According to rev-vdW-DF2, splitting of chemisorbed AlBrI into adsorbed AlBr and an iodine adatom on Al-terminated Al3Ti(110) (remark: this method puts whole depositions too far uphill) has a reaction energy (each species adsorbed separately) of 0.28 eV.
At the r2SCAN+rVV10//rev-vdW-DF2 level, CH2CHO(ads) → CH2CO(ads) + H(ads) on the Mo(110) surface (remark: not checked against measurements) shows a reaction energy (each species adsorbed separately) of -0.32 eV.
At the r2SCAN+rVV10//rev-vdW-DF2 level, the SiHF3* → SiHF2* + F* step on ruthenium/silicon-terminated CsCl-type RuSi(110) (remark: not checked against measurements; a pose with a barely broken bond is lower) shows a reaction energy (each species adsorbed separately) of -0.54 eV.
At the rev-vdW-DF2 level, splitting of chemisorbed SiF2I into adsorbed SiFI and a fluorine adatom on Si-terminated Mo3Si(110) (remark: not checked against measurements) shows a reaction energy (each species adsorbed separately) of 0.42 eV.
At the rev-vdW-DF2 level, the adsorbed-state conversion of Hf(NH2)I4 into Hf(HI)(NH)I3 on (100)-oriented HfN with hafnium/nitrogen surface termination (remark: this method puts whole depositions too far uphill; the program warned about an electronic state) shows a reaction energy (each species adsorbed separately) of 1.41 eV.
According to HSE06-D3(BJ)//r2SCAN+rVV10, the reaction [C4H11O2Si]* + Mo(CO)6 → [C4H11O2Si]Mo(CO)5* + CO at a full inhibitor layer of butyltrihydroxysilane (bound by Si(nBu)(OH)3 + H* → SiC4H11O2* + H2O; 2.8 per nm²) on a-SiO2 with a surface OH coverage of 4.1 per nm² (lateral cell area: 1.45 nm²) (remark: not checked against measurements; one patch of a glass that a learned potential made; the slab has a lower form) has a reaction energy (from the separated reactants to the adsorbed products) of 0.38 eV.
According to RPBE//rev-vdW-DF2, the reaction RhCl(PF3)2* + B* → Rh(PF3)2* + BCl* on Rh(211) (remark: this method puts whole depositions too far uphill; a bond is so stretched that an adsorbate may be little more than its pieces) has a reaction energy (each species adsorbed separately) of -0.24 eV.
At the r2SCAN+rVV10 level, the reaction Hf(OtBu)4 → Hf(OtBu)3* + OtBu* (Hf(OtBu)4 = tetrakis(tert-butoxo)hafnium) at a full inhibitor layer of acetylacetone (enol) (bound by Hacac → C5H7O2* + ½ H2; 2.5 per nm²), less one molecule per cell, on clean (0001) facet of Ru (lateral cell area: 1.57 nm²) (remark: not checked against measurements) shows a reaction energy (from the separated reactants to the adsorbed products) of -0.71 eV.
At the rev-vdW-DF2 level, SiH loss from the ring (cyclo[CH(SiH)CHCHCHCH]* → (Cp)* + SiH*) on the Si-terminated (011) face of IrSi with axes b < a < c (remark: not checked against measurements) shows a reaction energy (each species adsorbed separately) of 0.38 eV.
At the RPBE//rev-vdW-DF2 level, scission of surface-bound CCHNCC into surface-bound CCHNC and a carbon adatom on Ni(111) (remark: not checked against measurements) shows a reaction energy (each species adsorbed separately) of 0.43 eV.
At the RPBE//rev-vdW-DF2 level, *HCHO → *CH2 + *O on the Al/Ni-terminated NiAl(110) facet (remark: not checked against measurements) shows a reaction energy (each species adsorbed separately) of -0.33 eV.
At the optB88-vdW//rev-vdW-DF2 level, N(CH3)2* → CH3N* + CH3* on Al-terminated γ-TiAl(110) (remark: not checked against measurements) shows a reaction energy (each species adsorbed separately) of -0.47 eV.
At the r2SCAN+rVV10//rev-vdW-DF2 level, the reaction CH2CHCHC* → CHCHCHC* + H* on Ir(211) (remark: not checked against measurements) shows a reaction energy (each species adsorbed separately) of -0.42 eV.
At the r2SCAN+rVV10//rev-vdW-DF2 level, the reaction CO* → C* + O* on Mo/N-terminated β-Mo2N(001) (remark: not checked against measurements) shows a reaction energy (each species adsorbed separately) of -1.09 eV.
According to rev-vdW-DF2, SiIOCH(CH3)2(ads) → CH3CH(CH3)O(ads) + SiI(ads) on C54-phase TiSi2(111) with Si termination (remark: not checked against measurements) has a reaction energy (each species adsorbed separately) of 0.15 eV.
At the rev-vdW-DF2 level, CH3CHNC(CH3)NC(CH2)CH3* dissociation to CH3C(CH2)NC(CH3)NCCH3* + H* on Ni-terminated δ-Ni2Si(100) (cell axes ordered b < a < c) (remark: not checked against measurements) shows a reaction energy (each species adsorbed separately) of 0.54 eV.